Computed values

- YScB2N4 (space group Cm): DFT (r2SCAN) mean distance from the B site to its first shell of neighbours 2.028 Å